First-principles data

According to RPBE, adsorbed C2H4 on bare Ni(111) (1.20 intact molecules per nm²) has a shortest bond from adsorbate C to surface Ni of 2.00 Å.